Relaxed structures from a DFT study of the reaction N-Ti(C5H5)(NMe2)2* + NH3 → N-Ti(C5H5)(NH2)(NMe2)* + HNMe2 (co-reactant's ligand exchange; following N-H* + TiCp(NMe2)3 → N-Ti(C5H5)(NMe2)2* + HNMe2; the grafted Ti is bonded to one N of the surface) on TiN(111), with a full layer of NH in the places of the next N

They can include metastable forms and reference structures, such as a clean host or a free molecule. Learned potentials proposed many of the starting structures, and made any amorphous part.

A slab (C7H24N50O12Ti49), relaxed in r2SCAN+rVV10 with the first 48 atoms held:
142
Lattice="10.3475 0 0 -5.1737 8.9612 0 0 0 27.5" pbc="T T F"
O 1.725 0 6
O 6.898 0 6
O -0.862 1.494 6
O 4.312 1.494 6
O 1.725 2.987 6
O 6.898 2.987 6
O -0.862 4.481 6
O 4.312 4.481 6
O -3.449 5.974 6
O 1.725 5.974 6
O -0.862 7.468 6
O 4.312 7.468 6
Ti 3.449 0 6.95
Ti 8.623 0 6.95
Ti 0.862 1.494 6.95
Ti 6.036 1.494 6.95
Ti -1.725 2.987 6.95
Ti 3.449 2.987 6.95
Ti 0.862 4.481 6.95
Ti 6.036 4.481 6.95
Ti -1.725 5.974 6.95
Ti 3.449 5.974 6.95
Ti -4.312 7.468 6.95
Ti 0.862 7.468 6.95
N 0 0 8.17
N 5.174 0 8.17
N 2.587 1.494 8.17
N 7.761 1.494 8.17
N 0 2.987 8.17
N 5.174 2.987 8.17
N -2.587 4.481 8.17
N 2.587 4.481 8.17
N 0 5.974 8.17
N 5.174 5.974 8.17
N -2.587 7.468 8.17
N 2.587 7.468 8.17
Ti 1.725 0 9.389
Ti 6.898 0 9.389
Ti -0.862 1.494 9.389
Ti 4.312 1.494 9.389
Ti 1.725 2.987 9.389
Ti 6.898 2.987 9.389
Ti -0.862 4.481 9.389
Ti 4.312 4.481 9.389
Ti -3.449 5.974 9.389
Ti 1.725 5.974 9.389
Ti -0.862 7.468 9.389
Ti 4.312 7.468 9.389
N 3.455 0.001 10.609
N 0.86 1.492 10.609
N 6.037 1.493 10.613
N 3.449 2.992 10.609
N 8.622 2.984 10.61
N 0.862 4.482 10.61
N 6.034 4.483 10.609
N -1.721 5.976 10.61
N 3.445 5.978 10.613
N -4.311 7.468 10.609
N 0.866 7.469 10.615
N 3.448 8.957 10.614
Ti 10.342 0.004 11.835
Ti 2.589 1.496 11.821
Ti 7.768 1.485 11.837
Ti 0.001 2.985 11.827
Ti 5.173 2.989 11.822
Ti 2.586 4.485 11.837
Ti 7.759 4.479 11.824
Ti 0.006 5.981 11.841
Ti 5.168 5.977 11.833
Ti -2.584 7.472 11.822
Ti 0.001 8.955 11.842
Ti 2.585 7.469 11.855
N 1.73 0.002 13.037
N 4.307 1.496 13.04
N 1.724 2.981 13.041
N 6.895 2.996 13.041
N -0.866 4.475 13.038
N -3.446 5.971 13.037
N 9.479 1.48 13.062
N 4.306 4.491 13.055
N 1.73 5.984 13.068
N -0.846 7.469 13.063
N 4.301 7.472 13.057
N 1.731 8.95 13.068
Ti 6.04 1.503 14.244
Ti 0.863 4.477 14.248
Ti -4.308 7.46 14.239
Ti 0.863 1.492 14.275
Ti -1.722 2.987 14.285
Ti 3.447 2.986 14.276
Ti 6.027 4.496 14.305
Ti -1.723 5.981 14.27
Ti 3.441 5.983 14.322
Ti 3.45 8.943 14.345
Ti -1.719 8.96 14.285
Ti 0.889 7.47 14.355
N 5.17 0.027 15.349
N 7.742 1.521 15.325
N 5.173 2.984 15.342
N -2.582 4.484 15.35
N 2.574 4.465 15.346
N -0.012 5.948 15.333
N 5.196 5.974 15.315
N -2.588 7.47 15.342
N 2.587 1.492 15.355
N 0.001 2.99 15.351
N -5.147 8.951 15.356
N 2.607 7.466 15.543
H 5.195 0.19 16.349
H 7.65 1.478 16.336
H -0.041 5.774 16.327
H 5.041 6.225 16.308
H -4.944 8.826 16.341
H 2.589 1.489 16.37
H 0.022 3.01 16.366
H 5.17 2.972 16.357
H 2.507 4.415 16.355
H -2.594 4.493 16.365
H -2.644 7.455 16.355
H 9.235 0.925 17.24
H -0.242 7.419 17.28
Ti 2.81 7.615 17.469
H 5.352 4.694 17.809
N 8.64 0.418 17.886
H 3.591 4.673 17.903
N 4.462 6.599 17.969
H 1.062 5.19 18.058
C 0.489 7.351 18.069
C 4.481 5.181 18.275
H -3.808 6.698 18.308
H -4.654 8.266 18.357
C 1.184 6.181 18.474
C 5.611 7.211 18.611
H 8.506 0.952 18.732
H 5.804 0.486 18.783
C 0.94 8.416 18.87
H 4.55 4.997 19.36
C 2.027 6.531 19.553
H 5.554 7.137 19.71
C 1.89 7.907 19.786
H 2.69 5.865 20.083
H 2.448 8.479 20.513

A slab (C7H24N50O12Ti49), relaxed in r2SCAN+rVV10 with the first 48 atoms held:
142
Lattice="10.3475 0 0 -5.1737 8.9612 0 0 0 27.5" pbc="T T F"
O 1.725 0 6
O 6.898 0 6
O -0.862 1.494 6
O 4.312 1.494 6
O 1.725 2.987 6
O 6.898 2.987 6
O -0.862 4.481 6
O 4.312 4.481 6
O -3.449 5.974 6
O 1.725 5.974 6
O -0.862 7.468 6
O 4.312 7.468 6
Ti 3.449 0 6.95
Ti 8.623 0 6.95
Ti 0.862 1.494 6.95
Ti 6.036 1.494 6.95
Ti -1.725 2.987 6.95
Ti 3.449 2.987 6.95
Ti 0.862 4.481 6.95
Ti 6.036 4.481 6.95
Ti -1.725 5.974 6.95
Ti 3.449 5.974 6.95
Ti -4.312 7.468 6.95
Ti 0.862 7.468 6.95
N 0 0 8.17
N 5.174 0 8.17
N 2.587 1.494 8.17
N 7.761 1.494 8.17
N 0 2.987 8.17
N 5.174 2.987 8.17
N -2.587 4.481 8.17
N 2.587 4.481 8.17
N 0 5.974 8.17
N 5.174 5.974 8.17
N -2.587 7.468 8.17
N 2.587 7.468 8.17
Ti 1.725 0 9.389
Ti 6.898 0 9.389
Ti -0.862 1.494 9.389
Ti 4.312 1.494 9.389
Ti 1.725 2.987 9.389
Ti 6.898 2.987 9.389
Ti -0.862 4.481 9.389
Ti 4.312 4.481 9.389
Ti -3.449 5.974 9.389
Ti 1.725 5.974 9.389
Ti -0.862 7.468 9.389
Ti 4.312 7.468 9.389
N 3.455 0.001 10.611
N 0.863 1.492 10.608
N 6.036 1.494 10.615
N 3.451 2.989 10.612
N 8.622 2.985 10.61
N 0.863 4.482 10.609
N 6.034 4.481 10.611
N -1.723 5.976 10.609
N 3.446 5.976 10.612
N -4.311 7.467 10.609
N 0.864 7.47 10.614
N 3.447 8.959 10.612
Ti 0 0.004 11.826
Ti 5.177 0.001 11.849
Ti 2.586 1.493 11.827
Ti 7.762 1.487 11.837
Ti 0.004 2.984 11.819
Ti 5.175 2.989 11.839
Ti 2.587 4.484 11.838
Ti 7.76 4.48 11.825
Ti 0.004 5.975 11.836
Ti 5.17 5.976 11.834
Ti -2.585 7.47 11.824
Ti 2.585 7.471 11.845
N 1.727 0.003 13.043
N 9.483 1.483 13.047
N 1.724 2.982 13.044
N -0.863 4.478 13.035
N 6.897 5.973 13.041
N 4.305 7.471 13.049
N 4.316 1.494 13.056
N 6.894 2.991 13.053
N 4.309 4.488 13.058
N 1.727 5.978 13.059
N -0.854 7.47 13.055
N 1.725 8.959 13.069
Ti 3.454 0.003 14.288
Ti 0.859 1.495 14.281
Ti 6.051 1.496 14.308
Ti -1.721 3.002 14.263
Ti 3.454 2.98 14.276
Ti 0.86 4.475 14.263
Ti 6.034 4.497 14.308
Ti -1.729 5.99 14.269
Ti 3.441 5.967 14.302
Ti -4.316 7.475 14.253
Ti 0.873 7.461 14.321
Ti 3.447 8.948 14.307
N 7.776 1.515 15.336
N -0.003 2.99 15.35
N -2.579 4.49 15.347
N -0.013 5.955 15.327
N 5.185 5.979 15.331
N -2.59 7.472 15.345
N 5.172 0.008 15.368
N 2.584 1.494 15.355
N 5.175 2.989 15.36
N 2.578 4.47 15.356
N -5.169 8.958 15.358
N 2.588 7.45 15.455
H 7.987 1.536 16.328
H -0.096 5.833 16.326
H 5.105 6.229 16.315
H 2.577 1.48 16.37
H -0.013 2.983 16.365
H 5.164 3.018 16.375
H 2.537 4.342 16.361
H -2.561 4.493 16.362
H -2.673 7.46 16.357
H -5.112 8.953 16.371
H -0.05 8.957 16.383
Ti 2.594 7.519 17.338
H -0.811 7.214 17.457
H 6.818 0.976 17.614
H 1.187 5.388 17.769
H 3.818 4.86 17.922
N 7.449 0.299 18.027
H 5.536 5.217 18.108
N 4.264 6.912 18.106
C -0.157 7.105 18.31
C 4.527 5.523 18.426
C 1.041 6.29 18.365
H -4.128 7.608 18.5
H 4.938 8.837 18.613
C 5.178 7.791 18.81
H 7.307 0.291 19.035
H 4.458 5.339 19.507
C -0.306 7.734 19.532
C 1.561 6.436 19.702
H -1.08 8.447 19.783
H 5.133 7.632 19.897
H 2.409 5.907 20.108
C 0.754 7.33 20.387
H 0.909 7.668 21.403
